crystal	symmetry	method	result
AuAsO3	C2/m	DFT-r2SCAN	colour CIELAB (L*) 48; colour CIELAB (a*) 0.00; colour CIELAB (b*) -4; colour CIELAB (C*) 4
Au2Bi2Sb	R-3m	r2SCAN+rVV10	field gradient Vzz (Bi) -2.15 ×10²¹ V/m²; field gradient's asymmetry (Bi) 0.00; quadrupole coupling size (Bi) 21.9 MHz; highest NQR line (Bi) 3.65 MHz; field gradient Vzz (Sb) 3.14 ×10²¹ V/m²; field gradient's asymmetry (Sb) 0.00